When the reaction C2H5O* + H2 → EtOH + H* at a full inhibitor layer of ethanol (bound by EtOH + OH* → C2H5O* + H2O; 5.9 per nm²) on non-crystalline HfO2 with 6.7 surface OH groups per square nanometer (in-plane cell area 1.19 nm², pressure of the gas 10 Pa) is calculated with transition-state theory on rev-vdW-DF2//r2SCAN+rVV10 (remark: r2SCAN+rVV10 missed its lab check on layers' densities and losses; one patch of a glass that a learned potential made; the reference surface relaxed to a lower form), the Arrhenius activation energy of the reaction from the adsorbed state (250 °C) is 1.15 eV, the log10 of the rate constant of the reaction from the adsorbed state in s⁻¹ (250 °C) is 0.6, the log10 of the reverse rate constant in s⁻¹ (250 °C) is 12.6, the Arrhenius activation energy of desorption of the gaseous product (250 °C) is 0.47 eV, the log10 of the rate constant of desorption of the gaseous product in s⁻¹ (250 °C) is 12.8 and the log10 of the reaction probability per collision (250 °C) is -13.7.
When the reaction MoCl5 → MoCl4* + Cl* on bare Rh(111) (0.99 nm² cell) is calculated with RPBE//r2SCAN+rVV10 (remark: r2SCAN+rVV10 missed its lab check on barriers; its electronic state is in doubt; r2SCAN+rVV10's magnetism here may be an artefact), the activation barrier (from the adsorbed state) is 0.12 eV and the transition-state energy (relative to the separated reactants) is -1.95 eV.
We ran r2SCAN + Boltzmann transport with a constant mean free path on orthorhombic IrCuB (iridium copper boride) (Fdd2, orthorhombic) (r2SCAN-relaxed structure, c < a < b) (remark: this method missed its lab check; the bands' parts of the mean Hall coefficient nearly cancel, so unequal scattering could change even its sign) and found that its ordinary weak-field Hall coefficient at 295 K (negative if electron-like) (field along a) is 1.65 ×10⁻¹⁰ m³/C, its ordinary weak-field Hall coefficient at 295 K (negative if electron-like) (field along b) is -2.22 ×10⁻¹⁰ m³/C, its ordinary weak-field Hall coefficient at 295 K (negative if electron-like) (field along c) is 8.38 ×10⁻¹⁰ m³/C and its ordinary weak-field Hall coefficient at 295 K (negative if electron-like) (averaged over directions) is 2.60 ×10⁻¹⁰ m³/C.
We ran scalar-relativistic MP2 on an isolated neutral Ar–Zn atom pair (ΔE = E_pair − ΣE_atom, lowest electronic state identified) (remark: not checked against measurements) and found that its interaction energy (1.8 Å apart) is 4.197 eV, its interaction energy (2 Å apart) is 2.343 eV, its interaction energy (2.2 Å apart) is 1.352 eV, its interaction energy (2.4 Å apart) is 0.779 eV, its interaction energy (2.6 Å apart) is 0.438 eV and its interaction energy (2.8 Å apart) is 0.233 eV.
We ran r2SCAN-D4//ωB97X-D3(BJ) on the gas-phase bond fission of TaCl5(C2H4) yielding TaCl4(C2H4) + Cl (remark: not checked against measurements) and found that its bond dissociation energy at 0 K is 3.48 eV.
We ran ωB97M(2)//PBE0-D3(BJ) on the gas-phase reaction Mg(OEt)2 → Mg(OH)(OEt) + C2H4 (remark: not checked against measurements) and found that its activation enthalpy at 298 K (one step) is 259.0 kJ/mol.
When the reaction Mo(MeCp)(CO)2(NO) → Mo(MeCp)(CO)(NO)* + CO* (Mo(MeCp)(CO)2(NO) = dicarbonyl(methylcyclopentadienyl)(nitrosyl)molybdenum) on bare Ru(0001) (1.01 nm² cell) is calculated with RPBE//r2SCAN+rVV10 (remark: r2SCAN+rVV10 missed its lab check on barriers; a structure isn't fully relaxed), the activation barrier (from the adsorbed state) is 0.38 eV and the transition-state energy (relative to the separated reactants) is -1.21 eV.
When the gas-phase reaction AlCl2(OCH2CF3) → AlCl2 + OCH2CF3 is calculated with a collision-limit estimate on r2SCAN-D4//PBE0-D3(BJ) (remark: not checked against measurements), the log10 of an upper bound on the high-pressure rate constant in s⁻¹ (200 °C) is -31.2, the log10 of an upper bound on the high-pressure rate constant in s⁻¹ (300 °C) is -22.3 and the log10 of an upper bound on the high-pressure rate constant in s⁻¹ (400 °C) is -16.0.
When the gas-phase reaction Si(CH3)3(NHSi(CH3)3) + SiH(OSiH3)3 → SiH(CH3)3 + Si(CH3)3(NHSi(OSiH3)3) (second reactant: a molecular model of a hydride; surface modeled: silica) is calculated with ωB97X-D3(BJ), the reaction entropy at 298 K and 1 bar is -7.6 J/(mol K) and the zero-point contribution to the reaction enthalpy is -0.6 kJ/mol.
We ran r2SCAN+rVV10 on O-deficient monoclinic Hf0.5Zr0.5O2 (P21/c) with 3.12% of O sites vacant and uncompensated (εxx = εyy = +2% referred to the polar phase's (111) plane, this phase's own lowest-energy orientation, one SQS realization, Hf16Zr16O62) and found that its mean Born effective charge of Hf is 5.30 e, its mean Born effective charge of Zr is 5.01 e and its mean Born effective charge of O is -2.66 e.
When an In atom (bonded to 5 O at 2.03 to 2.24 Å) in a-InGaO (In:Ga = 3:1) (undefected host, quenched structure no. 2) is calculated with r2SCAN with semicore states (remark: such values missed their lab check, which had only other elements; a learned potential made the glass), the quadrupole coupling C_Q of ¹¹⁵In is 499 MHz.
When the gas-phase dissociative ionization e⁻ + CoH(chd) → Co(chd)⁺ + H + 2 e⁻ (chd: 1,3-cyclohexadiene) is calculated with B2GP-PLYP-D3(BJ)//ωB97X-D3(BJ) (remark: not checked against measurements; spin-contaminated), the thermochemical threshold energy at 0 K is 8.25 eV.